[r2SCAN ΔSCF on HSE06 geometries] layer of (100)-oriented o-Hf₀.₅Zr₀.₅O₂ with an amorphous SiO₂ underlayer, Hf atom (bonded to 6 O at 1.99 to 2.30 Å and 1 Hf at 3.52 Å; 2.1 Å from the defect's centre; 4.0 Å into the orthorhombic Hf0.5Zr0.5O2 from the interface) at an O vacancy (charge -2; 5.7 Å into the orthorhombic Hf0.5Zr0.5O2 from the interface) in a stack (remark: atoms' shifts narrowly missed their lab check; one small model of the interface; the alloy is an ordered stand-in; the frozen core made Hf's shifts 21% too large in test molecules): core-level Hf 4f binding-energy shift (relative to the mean line inside the orthorhombic Hf0.5Zr0.5O2 without the defect) = -1.49 eV
[PBEsol ΔSCF on r2SCAN geometries] monoclinic HfO₂, La-vacancy pair (La_Hf–Vac_O), charge +1, on the O site with 3 Hf at 2.04 to 2.14 Å, atom: Hf with 6 O at 2.02 to 2.15 Å, 2.3 Å from the defect (remark: such values missed their lab check, which had only other elements; the frozen core may make Hf's shifts 10 to 20% too large): ΔE_B(Hf 4f) relative to the perfect crystal = 0.44 eV
[HSE06 ΔSCF] amorphous SiO₂ capped with amorphous HfO₂, Hf atom (bonded to 5 O at 1.96 to 2.31 Å and 1 Hf at 3.63 Å; 2.1 Å from the defect's centre; 0.9 Å into the amorphous HfO2 from the interface) at an O vacancy (charge 0; 2.7 Å into the amorphous HfO2 from the interface) in a stack (remark: atoms' shifts narrowly missed their lab check; one small model of the interface; the frozen core made Hf's shifts 21% too large in test molecules): Hf 4f core-level shift with respect to the mean binding energy in the interior of a-HfO₂ without the defect = -0.86 eV
[HSE06 ΔSCF on r2SCAN geometries] HfZrO4 (space group Pc), Si on Hf's site next to a vacancy of O, polar orthorhombic phase, Hf and Zr in alternate (001) planes, charge +2, on the O site with 2 Hf at 2.04 to 2.14 Å and 1 Zr at 2.17 Å, atom: Hf with 6 O at 2.05 to 2.17 Å, 2.3 Å from the defect (remark: such values missed their lab check, which had only other elements; the frozen core may make Hf's shifts 10 to 20% too large): ΔE_B(Hf 4f) relative to the perfect crystal = 0.51 eV
[r2SCAN ΔSCF] O-enriched TiN(001)/monoclinic HfO₂(010)/TiN(001) heterostructure (O excess of 3.7 nm⁻²), Hf atom (bonded to 7 O at 2.16 to 2.30 Å and 1 C at 2.25 Å; bonded to the added C; 3.1 Å into the monoclinic HfO2(010) from the electrode's outer plane) at C on O's site (2.2 Å into the monoclinic HfO2(010) from the electrode's outer plane) in a stack (remark: atoms' shifts narrowly missed their lab check; one small model of the interface; without the defect, a final state screened by an electron from the metal, up to 1 eV under the poorly screened one; the frozen core made Hf's shifts 21% too large in test molecules): Hf 4f core-level shift relative to the same atom in the defect-free structure = -0.50 eV